Task: estimate the transition-state theory on optB88-vdW//r2SCAN+rVV10 result for HfCl4 adsorbed on a full inhibitor layer of (dimethylamino)trimethylsilane (bound by SiMe3(NMe2) + H* → SiC3H9* + C2H7N; 3.4 per nm²) on Si(100)-(2×1), with one OH and one H on each dimer, and every OH on the same side of the row (1.18 nm² cell) (remark: not checked against measurements; with estimated vibrations).
Answer: log10[k_des,mol (s⁻¹)] at 150 °C 12.7

Q: What does transition-state theory on r2SCAN+rVV10 give for bis(ethylcyclopentadienyl)ruthenium adsorbed on a full inhibitor layer of benzaldehyde (bound by benzaldehyde → benzaldehyde*; 2.2 per nm²) on bare TiN(100) (1.78 nm² cell, gas at 10 Pa) (remark: not checked against measurements; with estimated vibrations)?
A: The log₁₀ of the equilibrium fractional surface coverage of the undissociated molecule at 250 °C, reactions excluded is -6.7.

Task: estimate the rev-vdW-DF2//r2SCAN+rVV10 result for the reaction MoCl5 → MoCl4* + Cl* at a full inhibitor layer of trimethoxy(propyl)silane (bound by Si(nPr)(OMe)3 + H* → SiC5H13O2* + CH4O; 2.5 per nm²) on amorphous HfO2 film surface with an areal OH density of 6.7/nm² (1.19 nm² cell) (remark: not checked against measurements; from a constrained structure, not a true saddle; one patch of a glass that a learned potential made).
Answer: E_TS − E(separated reactants) 1.09 eV, reaction barrier from the adsorbed state 1.67 eV and E_TS(inhibited) − E_TS(uninhibited), each at its best site 3.25 eV

Task: estimate the r2SCAN+rVV10 result for the reaction Cu(hfac)2 → C10HCuF12O4* + H* (by C-H scission; Cu(hfac)2 = bis(hexafluoroacetylacetonato)copper) at a full inhibitor layer of (dimethylamino)trimethylsilane (bound by SiMe3(NMe2) → SiC5H14N* + ½ H2; 1.9 per nm²) on bare (0001) face of ruthenium (1.57 nm² cell) (remark: not checked against measurements; an unconfirmed saddle; the inhibitors move aside, over an unknown barrier).
Answer: E_TS − E(separated reactants) -0.40 eV and E_TS(inhibited) − E_TS(uninhibited), each at its best site 3.57 eV

Q: What does optB88-vdW//r2SCAN+rVV10 give for the reaction [C6H5O3P]H* + Ru(EtCp)2 → [C6H5O3P]Ru(EtCp)* + EtCpH (Ru(EtCp)2 = bis(ethylcyclopentadienyl)ruthenium) at a full inhibitor layer of phenylphosphonic acid (bound by PhPO3H2 + OH* → PC6H6O3* + H2O; 3.4 per nm²), less one molecule per cell, on amorphous SiO2 film surface with an areal OH density of 4.1/nm² (1.45 nm² cell) (remark: not checked against measurements; an unconfirmed saddle; one patch of a glass that a learned potential made; the slab has a lower form)?
A: The E_TS − E(separated reactants) is 1.21 eV and the reaction barrier from the adsorbed state is 2.36 eV.

Q: What does optB88-vdW//r2SCAN+rVV10 give for tetrakis(dimethylamido)hafnium adsorbed on a full inhibitor layer of benzoic acid (bound by PhCOOH + NH2* → C7H5O2* + NH3; 4.3 per nm²) on NH2/NH-terminated amorphous Si3N4 (4.3 NH2/nm², 4.3 NH/nm²) (1.16 nm² cell) (remark: not checked against measurements; one patch of a glass that a learned potential made; the slab has a lower form)?
A: The ΔE_ads for the molecularly adsorbed state (negative = stable) is -1.00 eV.

Task: estimate the transition-state theory on r2SCAN+rVV10 result for the reaction RuO4 → RuO3* + O* at a full inhibitor layer of 1-octanethiol (bound by OctSH → C8H17S* + ½ H2; 6.1 per nm²), less one molecule per cell, on bare (111) face of copper (1.48 nm² cell, gas at 10 Pa) (remark: not checked against measurements; an unconfirmed saddle; its electronic state is in doubt; the product can fall back, so it assumes a further step that takes 1 s; with estimated vibrations).
Answer: common logarithm of the net per-site reaction rate in s⁻¹ at 150 °C, competition from other reactions ignored -6.5, common logarithm of the net per-site reaction rate in s⁻¹ at 250 °C, competition from other reactions ignored -5.1 and common logarithm of the net per-site reaction rate in s⁻¹ at 350 °C, competition from other reactions ignored -4.2

Task: estimate the transition-state theory on rev-vdW-DF2//r2SCAN+rVV10 result for MoF6 adsorbed on a full inhibitor layer of butanethiol (bound by BuSH → C4H9S* + ½ H2; 5.9 per nm²) on bare (110) face of molybdenum (1.54 nm² cell, gas at 10 Pa) (remark: not checked against measurements; each molecule is taken to wait as the bound ion; the adsorbed precursor is ionized, so this holds only at about one per cell; with estimated vibrations).
Answer: log₁₀ of the equilibrium fractional surface coverage of the undissociated molecule at 400 °C, reactions excluded -2.7

Task: estimate the transition-state theory on optB88-vdW//r2SCAN+rVV10 result for MoOF4 adsorbed on a full inhibitor layer of bis(dimethylamino)dimethylsilane (bound by SiMe2(NMe2)2 → SiC4H12N* + C2H6N*; 1.3 per nm²) on bare W(110) (1.48 nm² cell) (remark: not checked against measurements; with estimated vibrations).
Answer: log10[k_des,mol (s⁻¹)] at 400 °C 8.0 and log10[k_des,mol (s⁻¹)] at 550 °C 9.9

Task: estimate the transition-state theory on optB88-vdW//r2SCAN+rVV10 result for the reaction Si-H* + RuCp2 → Si-Ru(C5H5)* + CpH (with further changes of bonds; RuCp2 = bis(cyclopentadienyl)ruthenium) on dimerized (100) face of Si0.5Ge0.5 (2×1 reconstruction, every dimer atom singly H-terminated) (1.22 nm² cell, gas at 10 Pa) (remark: r2SCAN+rVV10 missed its lab check on sticking probabilities; one random arrangement of the alloy).
Answer: E_a(from adsorbed state, 250 °C) in the Arrhenius rate law 1.65 eV, log10 of the rate constant from the adsorbed state in s⁻¹ at 250 °C -3.1, decadic logarithm of the reverse reaction rate constant, k in s⁻¹, at 250 °C 12.1 and log10 γ (γ = reaction probability per collision) at 250 °C -13.7

Q: What does rev-vdW-DF2//r2SCAN+rVV10 give for the reaction [C6H5FN]* + MoCl5 → Cl* + [C6H5FN]MoCl4 at a full inhibitor layer of FC6H4NH2 (bound by FC6H4NH2 + OH* → C6H5NF* + H2O; 3.6 per nm²) on amorphous Al2O3 film surface with an areal OH density of 7.2/nm² (1.11 nm² cell) (remark: not checked against measurements; from a constrained structure, not a true saddle; one patch of a glass that a learned potential made; the constraint may raise the top; the slab has a lower form)?
A: The E_TS − E(separated reactants) is 0.78 eV.

Q: What does transition-state theory on r2SCAN+rVV10 give for the reaction Ru(tmm)(CO)3 → Ru(tmm)(CO)2* + CO (Ru(tmm)(CO)3 = tricarbonyl(trimethylenemethane)ruthenium) at a full inhibitor layer of pyridine (bound by pyridine → pyridine*; 1.9 per nm²) on disordered RuO2 layer on Ru(0001), with 3.8 OH per nm² (a model of ruthenium's native oxide) (1.57 nm² cell, gas at 10 Pa) (remark: not checked against measurements; from a constrained structure, not a true saddle; one patch of a glass that a learned potential made; the reference layer relaxed to a lower form; the true top may be higher; with estimated vibrations)?
A: The E_a(from adsorbed state, 250 °C) in the Arrhenius rate law is 1.46 eV, the log10 of the prefactor of the reaction from the adsorbed state in s⁻¹ at 250 °C is 12.8, the log10 of the rate constant from the adsorbed state in s⁻¹ at 250 °C is -1.3 and the log10 γ (γ = reaction probability per collision) at 250 °C is -9.5.